DFT results

dried amorphous SiO2, with strained, exposed Si and 1.4 free OH per nm², reaction O-H* + WF6 → O-WF5* + HF (first ligand exchange), 1.45 nm² cell; transition-state theory on rev-vdW-DF2//r2SCAN+rVV10 (remark: r2SCAN+rVV10 missed its lab check on barriers; one patch of a glass that a learned potential made); common logarithm of the reaction rate in s⁻¹ per open site under 1 Torr of reactant gas at 100 °C: -4.7; common logarithm of the reaction rate in s⁻¹ per open site under 1 Torr of reactant gas at 200 °C: -3.6; common logarithm of the reaction rate in s⁻¹ per open site under 1 Torr of reactant gas at 300 °C: -2.8; common logarithm of the reaction rate in s⁻¹ per open site under 1 Torr of reactant gas at 400 °C: -2.2